Simulation summary

Task: estimate the r²SCAN result for Sr<sub>5</sub>Rh<sub>14</sub>B<sub>10</sub> (115) in Fmmm, no. 69.
Answer: WF 3.12 eV

Q: What does r2SCAN+rVV10 give for Au<sub>6</sub>InAl<sub>2</sub> (111) in C2/c, no. 15?
A: The WF is 4.75 eV.

Q: What does r²SCAN give for RhPd<sub>3</sub>Si<sub>8</sub> (111) in Pm-3m, no. 221?
A: The WF is 4.72 eV.

Task: estimate the r²SCAN result for La<sub>5</sub>Sn<sub>3</sub>C (11-22) in P6<sub>3</sub>/mcm, no. 193.
Answer: WF 3.11 eV

Task: estimate the r2SCAN+rVV10 result for Sc<sub>2</sub>OsRh (211) in Fm-3m, no. 225.
Answer: WF 3.71 eV

Task: estimate the r²SCAN result for V<sub>5</sub>GeSi<sub>2</sub> (111) in Fmmm, no. 69.
Answer: WF 4.24 eV

Task: estimate the r²SCAN result for V<sub>2</sub>Sb (001) in I4/mmm, no. 139.
Answer: WF 4.20 eV

Q: What does r²SCAN give for the (101) surface of Pt4Ag in I4/m?
A: The WF is 5.12 eV.

Task: estimate the r²SCAN result for ZrTa<sub>3</sub>N<sub>6</sub> (010) in Pmc2<sub>1</sub>, no. 26.
Answer: WF 5.98 eV

Task: estimate the r2SCAN+rVV10 result for the (100) surface of RuVTe3 in P21/m.
Answer: WF 4.63 eV

When Nd (approximately A3 (hexagonal), P63/mmc) is measured, the work function is 3.3 eV (thermionic emission).
Q: What does r²SCAN give for fcc neodymium (110) in Fm-3m, no. 225?
A: The WF is 3.08 eV.

Q: What does GGA-PBEsol give for La<sub>2</sub>Ni (210) in Pnma, no. 62 (non-spin-polarized)?
A: The WF is 2.92 eV.

Q: What does r²SCAN give for Nb<sub>2</sub>Co<sub>3</sub>Ga (10-11) in P6<sub>3</sub>/mmc, no. 194?
A: The WF is 3.96 eV.

Task: estimate the r2SCAN+rVV10 result for the (121) surface of RhAu4 in I4/m.
Answer: WF 5.33 eV

Task: estimate the r²SCAN result for Zr<sub>3</sub>TlO (130) in Cmcm, no. 63.
Answer: WF 3.75 eV

Task: estimate the r²SCAN result for the (112) surface of MoCoP in Pnma.
Answer: WF 4.60 eV

Task: estimate the r²SCAN result for Ti<sub>2</sub>TaC<sub>3</sub> (103) in Immm, no. 71.
Answer: WF 3.87 eV

Task: estimate the r²SCAN result for the (201) surface of YIrGe in Pnma.
Answer: WF 3.51 eV

Task: estimate the r²SCAN result for Pd<sub>2</sub>Se (211) in Pnma, no. 62.
Answer: WF 5.10 eV

Q: What does r2SCAN+rVV10 give for B2 ScRh (111) in Pm-3m, no. 221?
A: The WF is 3.71 eV.

Q: What does r²SCAN give for Ni<sub>6</sub>CuAl (111) in P4/mmm, no. 123?
A: The WF is 4.59 eV.

Q: What does r²SCAN give for Ti<sub>2</sub>Zn<sub>2</sub>In (041) in Cmmm, no. 65?
A: The WF is 4.18 eV.

Task: estimate the r²SCAN result for ZrMoN<sub>2</sub> (011) in Pnma, no. 62.
Answer: WF 2.68 eV

Q: What does RPBE give for the (100) surface of CoNi3Si8 in Pm-3m (no spin)?
A: The WF is 4.47 eV.

Task: estimate the r²SCAN result for PrPdSn (201) in Pnma, no. 62.
Answer: WF 3.32 eV

Q: What does r2SCAN+rVV10 give for BaIrAs<sub>2</sub> (131) in Cmcm, no. 63?
A: The WF is 3.50 eV.

Q: What does r²SCAN give for Mg<sub>2</sub>IrSi (0001) in P6<sub>3</sub>/mmc, no. 194?
A: The WF is 2.60 eV.

Q: What does r2SCAN+rVV10 give for the (01-12) surface of Ag3SnTe3 in R-3?
A: The WF is 5.07 eV.

Task: estimate the r²SCAN result for TbMgGa<sub>3</sub> (010) in Cmcm, no. 63.
Answer: WF 3.87 eV

Q: What does r²SCAN give for the (10-1) surface of Zr2NiCu in P21/m (no spin)?
A: The WF is 3.63 eV.

Task: estimate the r²SCAN result for ScPd<sub>4</sub>Au<sub>4</sub> (411) in I4/mmm, no. 139.
Answer: WF 4.69 eV

Task: estimate the r²SCAN result for Mn<sub>11</sub>Sn<sub>8</sub> (001) in Pnma, no. 62.
Answer: WF 4.28 eV